Q: What does PBEsol give for a perovskite superlattice with SrTiO3 and SrSnO3 layered parallel to the (111) plane (3 and 1 cation planes in turn, stress-free) (remark: not checked against measurements)?
A: The relative energy ΔE referenced to 0.75 perovskite SrTiO3 and 0.25 perovskite SrSnO3 is 38.7 meV per formula unit.